First-principles data

SrMgZn (space group P$\bar{6}$m2, hexagonal), (11$\bar{2}$0) slab, 9.6-Å-thick slab | DFT-PBEsol | average distance from each atom to its closest neighbor 2.923 Å | z$_{max}$ − z$_{min}$ of the slab's atomic positions 7.487 Å | closest atom–atom distance 2.704 Å
Ir$_{3}$Rh (space group P6$_{3}$/mmc, hexagonal), (0001) slab, 4.4-Å-thick slab | DFT (r2SCAN) | average distance from each atom to its closest neighbor 2.636 Å | z$_{max}$ − z$_{min}$ of the slab's atomic positions 2.232 Å | closest atom–atom distance 2.624 Å
V$_{2}$Mo$_{2}$C$_{3}$ (space group C2/m, monoclinic), (001) slab, 15.2-Å-thick slab | DFT (r2SCAN) | average distance from each atom to its closest neighbor 2.023 Å | z$_{max}$ − z$_{min}$ of the slab's atomic positions 13.63 Å | closest atom–atom distance 1.949 Å
CaMgAuIn (space group Cmc21), (110) surface, 8.2 Å film | DFT (r2SCAN) | average distance from each atom to its closest neighbor 2.778 Å | z$_{max}$ − z$_{min}$ of the slab's atomic positions 7.105 Å | closest atom–atom distance 2.676 Å
CsAgCdTe$_{2}$ (space group I$\bar{4}$m2, tetragonal), (100) slab, 4.6-Å-thick slab | DFT (r2SCAN) | average distance from each atom to its closest neighbor 2.961 Å | z$_{max}$ − z$_{min}$ of the slab's atomic positions 6.091 Å | closest atom–atom distance 2.719 Å
Y$_{5}$InAl$_{4}$ (space group P4/mmm, tetragonal), (110) slab, 5.1-Å-thick slab | DFT (r2SCAN) | average distance from each atom to its closest neighbor 3.125 Å | z$_{max}$ − z$_{min}$ of the slab's atomic positions 3.369 Å | closest atom–atom distance 3.107 Å
Ti$_{5}$Ru$_{3}$, (110) surface slab, ca. 9 Å thick, outermost ruthenium exchanged for nickel | DFT-PBEsol | average distance from each atom to its closest neighbor 2.472 Å | geometric thickness (center to center of the outermost atoms) 6.461 Å | substituent–host nearest-neighbor distance in the film 2.426 Å
Ti$_{4}$Rh$_{5}$Al (space group P4/mmm, tetragonal), (110) slab, 8.2-Å-thick slab | DFT (r2SCAN) | average distance from each atom to its closest neighbor 2.579 Å | z$_{max}$ − z$_{min}$ of the slab's atomic positions 6.648 Å | closest atom–atom distance 2.503 Å
LaAgAl4Ge2 (space group R-3m), (10-10) surface, 3.7 Å film | DFT-PBEsol | average distance from each atom to its closest neighbor 2.589 Å | z$_{max}$ − z$_{min}$ of the slab's atomic positions 4.404 Å | closest atom–atom distance 2.439 Å
PdTeI$_{2}$ (space group P2$_{1}$/m, monoclinic), two-dimensional structure, layer count 1 | r2SCAN+D3(BJ) | average distance from each atom to its closest neighbor 2.789 Å | geometric thickness (center to center of the outermost atoms) 7.287 Å | unit cell dimension a 4.012 Å | b-axis length 7.004 Å
TiNbMnRu (space group P4mm, tetragonal), (110) slab, 6.4-Å-thick slab | DFT (r2SCAN) (remark: doubtful) | average distance from each atom to its closest neighbor 2.609 Å | z$_{max}$ − z$_{min}$ of the slab's atomic positions 4.600 Å | closest atom–atom distance 2.550 Å
PbO$_{2}$ (space group Pnma, orthorhombic), (001) slab, 14.1-Å-thick slab | DFT (r2SCAN) | average distance from each atom to its closest neighbor 2.136 Å | z$_{max}$ − z$_{min}$ of the slab's atomic positions 14.88 Å | closest atom–atom distance 2.004 Å
LaIrRhSnP (space group P4/nmm, tetragonal), (100) slab, 8.2-Å-thick slab | DFT (r2SCAN) | average distance from each atom to its closest neighbor 2.568 Å | z$_{max}$ − z$_{min}$ of the slab's atomic positions 7.068 Å | closest atom–atom distance 2.298 Å
GeC (space group P2/m, monoclinic), two-dimensional structure, layer count 1 | rVV10 | average distance from each atom to its closest neighbor 1.677 Å | geometric thickness (center to center of the outermost atoms) 3.419 Å | unit cell dimension a 3.343 Å | b-axis length 5.899 Å
Sr$_{2}$CN$_{2}$F$_{2}$ (space group P$\bar{3}$m1, trigonal), (11$\bar{2}$0) slab, 10.0-Å-thick slab | hybrid DFT (HSE06) | average distance from each atom to its closest neighbor 1.913 Å | z$_{max}$ − z$_{min}$ of the slab's atomic positions 8.076 Å | closest atom–atom distance 1.225 Å
Nb2O3 (space group R-3), (0001) surface, 9.6 Å film | hybrid DFT (HSE06) | average distance from each atom to its closest neighbor 1.965 Å | z$_{max}$ − z$_{min}$ of the slab's atomic positions 9.270 Å | closest atom–atom distance 1.859 Å